First-principles data

TiWTa$_{2}$ in Fm$\bar{3}$m, cubic, constrained to the Ta$_{2}$WCu lattice by HSE06 (remark: without LO-TO splitting) -> highest zone-center phonon frequency 239 cm⁻¹
Ag$_{2}$Te in P6$_{3}$/mmc, hexagonal by r2SCAN (remark: without LO-TO splitting) -> highest zone-center phonon frequency 150 cm⁻¹
Zr$_{2}$LuN$_{3}$ in P$\bar{3}$m1, trigonal by PBEsol (remark: without LO-TO splitting) -> highest zone-center phonon frequency 526 cm⁻¹
inverse perovskite InTi$_{3}$N, +3% uniaxial deformation along [001] by PBEsol (remark: without LO-TO splitting) -> highest zone-center phonon frequency 624 cm⁻¹
PbRb$_{2}$Cl$_{6}$ in P$\bar{3}$m1, trigonal, constrained to the Cs$_{2}$PbCl$_{6}$ lattice by HISS+SOC (remark: without LO-TO splitting) -> highest zone-center phonon frequency 292 cm⁻¹
InZnPtTi in F$\bar{4}$3m, cubic by MACE-MPA-0 (machine-learned potential) (remark: without LO-TO splitting) -> highest zone-center phonon frequency 178 cm⁻¹
RhKS$_{2}$ in P$\bar{3}$m1, trigonal by MACE-MPA-0 (machine-learned potential) (remark: without LO-TO splitting) -> highest zone-center phonon frequency 305 cm⁻¹
BaAlAs2O8 in P-3m1, on the lattice of BaAlP2O8 by HSE06 (remark: without LO-TO splitting) -> highest zone-center phonon frequency 1085 cm⁻¹